Q: What does r²SCAN on HSE06 geometries give for a Sc–Hf defect pair (Sc_Al–Hf_Al) in w-aluminum nitride (charge 0, spin 1/2, about C1 symmetry, nucleus: N with 2 Al at 1.83 to 1.85 Å, 1 Hf at 2.02 Å and 1 Sc at 2.07 Å, 2.07 Å from the atom with the most spin)?
A: The ¹⁴N quadrupole coupling constant e²qQ/h is 0.91 MHz and the atomic spin population (Voronoi partitioning) is 0.049 electrons.

Task: estimate the r²SCAN on HSE06 geometries result for interstitial Rh in wurtzite GaN (P63mc) (charge +2, spin 1/2, about Cs symmetry, nucleus: N with 4 Ga at 1.94 to 2.06 Å and 1 Rh at 2.28 Å, 2.28 Å from the atom with the most spin).
Answer: ¹⁴N quadrupole coupling constant e²qQ/h 0.74 MHz and atomic spin population (Voronoi partitioning) 0.108 electrons

Task: estimate the r²SCAN on HSE06 geometries result for B on N's site in h-BN (P63/mmc) (at the measured lattice, charge -1, spin 1/2, about C3v symmetry, nucleus: N with 3 B at 1.44 to 1.45 Å, 4.08 Å from the atom with the most spin, mean of 3 alike).
Answer: ¹⁴N quadrupole coupling constant e²qQ/h -0.07 MHz and atomic spin population (Voronoi partitioning) 0.004 electrons